Computed values

crystal, space group, system, theory, remark, result
Ta6Ga5, P63/mmc, "Cd substituting for Ga (next to 8 Ta), 1 in 20", PBEsol, -, substitution energy 1.78 eV
Ag₆AlIn, "R3̄, No. 148", "(112̄0) surface plane, 3.8 Å film", MACE-MPA-0 (machine-learned potential), -, surface energy 0.70 J/m²
Fe₄Hf₅Mo, "P4/mmm, No. 123", "(110) surface plane, 4.4 Å film", r2SCAN, -, density of states within about 0.2 eV of the Fermi level 1.032 states/eV per atom
Ba₂Pd₄Sn₃Sr, "P4̄m2, No. 115", "neutral palladium vacancy (VPd) (site 2 of 3), 30-atom cell, from the pure elements", HSE06, doubtful: it includes the strain energy of another functional's geometry, defect formation energy 1.61 eV
Al₅AsNP₃, "Imm2, No. 44", "(010) surface plane, 7.5 Å film", r2SCAN, -, electron affinity 4.02 eV
Au₂Ga₂Sn, "P6₃/mmc, No. 194", "(0001) surface plane, 19.1 Å film", r²SCAN+SOC, -, surface energy 0.83 J/m²
CMg₂Rh₆, "Fm3̄m, No. 225", "(111) surface plane, 4.5 Å film", r²SCAN+D3(BJ), -, work function 4.73 eV
PdNi4, I4/m, "(110) surface, 12.0 Å film", r2SCAN, -, net moment 0.72 μB per atom
LuPt₂Si₂, "P4/nmm, No. 129", "yttrium-for-lutetium substitution (YLu), 1 in 8", HSE06, -, density of states within about 0.4 eV of the Fermi level 0.358 states/eV per atom
Pt3Au2Cu4, C2/m, "neutral Cu-on-Pt antisite (next to 3 Au, 6 Cu and 3 Pt), 36-atom cell", HSE06, -, density of states within about 0.4 eV of the Fermi level 0.260 states/eV per atom
ilmenite nickel titanate, "R3̄, No. 148", "rhodium-for-titanium substitution (RhTi), 1 in 8", r²SCAN+rVV10, not the ground state, substitution energy 7.70 eV
Ag₃Au₂In₂, "C2/m, No. 12", "(001) surface plane, 13.1 Å film", LDA, -, work function 4.41 eV
CoTi₅, "P6₃/mmc, No. 194", "(101̄0) surface plane, 9.4 Å film", BEEF-vdW, -, work function 3.94 eV
SeSr₆Te₅, "C2/m, No. 12", "bismuth-for-tellurium substitution (BiTe) (site 1 of 3), 1 in 15", evGW0@r²SCAN, doubtful, calculated widest gap near the Fermi level 1.139 eV
Ag₅In₂Sn₂, "P1̄, No. 2", "(010) surface plane, 10.1 Å film", PBEsol, -, mean distance to the nearest neighbour 2.848 Å; distance between the film's outermost nuclei 8.149 Å; shortest distance between two atoms 2.785 Å
BaClN₃, "P2₁/m, No. 11", "neutral nitrogen vacancy (VN) (2-fold site), 30-atom cell, from the pure elements", PBEsol, -, defect formation energy 0.96 eV
CaGa₂Ni₂, "P4/nmm, No. 129", -, PET-OMat-S (machine-learned potential), -, bulk modulus 83 GPa
Mn₄TiV₅, "P4/mmm, No. 123", "(101) surface plane, 11.2 Å film", PBEsol, -, calculated band gap 0.00 eV
PtS₂Se₂V, "C2/m, No. 12", -, r2SCAN, -, density of states within about 0.4 eV of the Fermi level 0.345 states/eV per atom; spin polarisation near the Fermi level 58.28 %; largest spin moment on one atom 1.272 μB
Ag₂Ga₂SSe₃, "C2, No. 5", "(100) surface plane, 10.9 Å film", rev-vdW-DF2, -, ionization potential 6.03 eV
thorium disulfide, "Fm3̄m, No. 225", "(110) surface plane, 11.7 Å film", r2SCAN, -, surface energy 0.75 J/m²
Au₃Cu₈, "C2/m, No. 12", -, BLYP, doubtful: it includes the strain energy of another functional's geometry, energy of formation 0.05 eV per atom
TiPtCu2, P21/m, -, SCAN+rVV10, "doubtful: the average over energy may be far from the value at the Fermi level itself, and can even change the other way", density of states within about 0.4 eV of the Fermi level 0.518 states/eV per atom
AgY₄, "I4/mmm, No. 139", "(101) surface plane, 10.4 Å film", PBEsol, -, density of states within about 0.2 eV of the Fermi level 1.485 states/eV per atom